crystal	case	functional	remark	⁷¹Ga quadrupolar coupling constant C_Q [MHz]	EFG tensor asymmetry
a-InGaZnO4 (low density, 5.24 g/cc)	Ga atom (neighbours O at 1.84, 1.86 and 1.89 Å; H at 1.53 Å; nearest metal Zn at 2.85 Å; 1.53 Å from the defect) at an O vacancy holding one H (charge -1; as H on metal; the missing O was bonded to 2 In and 1 Ga; nearest metals In at 1.6 Å, In at 2.0 Å, In at 2.9 Å, In at 3.5 Å and Ga at 3.5 Å)	HSE06 on r²SCAN geometries	such values missed their lab check; a learned potential made the glass; metals trap two of the electrons, and in HSE06 such forms are almost never as stable as charge +1	-27.5	0.10